Compound, Symmetry, System, Theory, Result
triclinic C15H13FO3S, P-1, -, r2SCAN+rVV10 shifted to the HSE06 gap, principal refractive index at 589 nm (axis inclined 31° to c) 1.63; refractive index at 589 nm in a direction 8° from the a axis 1.80; 589 nm refractive index along an indicatrix axis inclined at 23° to b 1.98
orthorhombic K3InF4, Pmn21, -, HSE, calculated minimum direct band gap 4.47 eV; calculated band-gap energy (incl. SOC) 4.15 eV
rhombohedral Y3ScRu8, R3m, -, r²SCAN, shear elastic modulus 29.7 GPa; tensile modulus 84.3 GPa; Poisson's ratio σ 0.42; mass per unit volume 8.96 g/cm³; modulus of hydrostatic compression 172 GPa; A^U 2.2
orthorhombic LaIr2Zn5, Immm, 193Ir Mössbauer effect, r²SCAN, iridium isomer shift referenced to metallic iridium 1.00 mm/s
orthorhombic Cu2GaSbS4, Pmn21, -, r²SCAN, V/N 20.8 Å3/atom
hexagonal Ca2Ir7Al12, P-6, -, r²SCAN, B_0 143 GPa
monoclinic CoAl2Si2, C2/m, -, r²SCAN, B_0 135 GPa
monoclinic Sr2Ir2Al3, C2/m, -, r²SCAN, n(Ir 5d) per atom summed over filled states 8.4; Ir 5d-band center vs. E_F (occupied states) -2.64 eV; n(Al 3p) per atom summed over filled states 2.3; Al 3p-band center vs. E_F (occupied states) -3.09 eV
ZrCuAg2, Pmm2, -, r²SCAN, elastic constant C44 65.4 GPa; elastic constant C55 51.9 GPa; elastic constant C66 56.3 GPa
monoclinic Cu12Mo3O16(SO4)5, Pm, -, r2SCAN+U, net spin moment 0.00 Bohr magnetons per atom
YNi5P2, Immm, -, r²SCAN, mean Bader effective charge Q_B of Y 1.76 e; mean Bader effective charge Q_B of Ni -0.08 e; mean Bader effective charge Q_B of P -0.68 e
monoclinic Rb2KGdI6, C2, -, r2SCAN+rVV10, calculated minimum direct band gap 2.75 eV; calculated band-gap energy (incl. SOC) 2.26 eV
orthorhombic V3PtC, Imma, -, r²SCAN, plasma energy 2.24 eV; root-mean-square Fermi velocity 2.59 ×10⁵ m/s; figure of merit ρ_0λ 27.0 ×10⁻¹⁶ Ω m²; minimum unscreened plasma frequency 2.23 eV; largest principal plasma frequency 2.26 eV; ρλ along the most favorable axis 26.3 ×10⁻¹⁶ Ω m²
SrPt(PO4)2, C2/c, -, r²SCAN, mean Bader effective charge Q_B of Sr 1.73 e; mean Bader effective charge Q_B of Pt 1.82 e; mean Bader effective charge Q_B of P 3.86 e; mean Bader effective charge Q_B of O -1.41 e
CrMnFeGa, F-43m, -, r²SCAN, n(Cr 3d) per atom summed over filled states 5.1; Cr 3d-band center vs. E_F (occupied states) -2.50 eV; n(Mn 3d) per atom summed over filled states 5.6; Mn 3d-band center vs. E_F (occupied states) -2.89 eV; n(Fe 3d) per atom summed over filled states 6.9; Fe 3d-band center vs. E_F (occupied states) -1.87 eV
orthorhombic SrMg2WN4, Pmn21, -, r²SCAN, energy separation ΔE to the next valence band 0.00 eV
cubic Rb2TlCrF6, Fm-3m, -, HSE, calculated band gap E_g 5.59 eV
rhombohedral SrIn2P2, R-3m, -, r2SCAN+rVV10, In–P nearest-neighbor distance 2.63 Å; Sr–P nearest-neighbor distance 3.06 Å
tetragonal NbCuGe2, P4/nmm, -, r²SCAN, Cu quadrupolar coupling magnitude 11.3 MHz; highest Cu NQR frequency 5.63 MHz
rhombohedral Li2TlScI6, R3, -, r2SCAN+rVV10, Sc–I nearest-neighbor distance 2.90 Å; Li–I nearest-neighbor distance 2.93 Å; Tl–I nearest-neighbor distance 3.32 Å
trigonal CsRbTeSe, P3m1, -, r2SCAN+rVV10, in-plane (ab) electron effective mass 1.6 m0; electron m* (∥ c) 0.13 m0
Fr3PoF8, I-42m, -, r²SCAN, n(Po 6p) per atom summed over filled states 1.2; Po 6p-band center vs. E_F (occupied states) -5.00 eV; n(F 2p) per atom summed over filled states 5.7; F 2p-band center vs. E_F (occupied states) -2.54 eV
monoclinic ScW2Mo8, C2/m, -, r²SCAN, mean Bader effective charge Q_B of Sc 1.34 e; mean Bader effective charge Q_B of W -0.09 e; mean Bader effective charge Q_B of Mo -0.15 e
hexagonal TiCrGaC, P-6m2, -, r²SCAN, saturation magnetic polarisation J_s 0.40 T; spin polarization at the Fermi level -6 %